r2SCAN+D4 gives monoclinic CuAl2O3(OH) (space group Cm) a density of 4.23 g/cm³ and an energy above competing phases of 107 meV/atom. r2SCAN+rVV10 gives Ba5In2Ga2Sn4Br2 (space group R-3m) a density of 5.55 g/cm³, an energy above competing phases of 42 meV/atom, a cohesive energy of 3.65 eV/atom and a states at Fermi level of 0.10 per eV per atom. PBEsol gives orthorhombic NbCoAl (space group Cmcm) a density of 7.26 g/cm³, an energy above competing phases of 46 meV/atom and a states at Fermi level of 1.22 per eV per atom. r2SCAN+U predicts that fresnoite-type Tl2V3O8 has a density of 5.29 g/cm³ and an energy above competing phases of -16 meV/atom.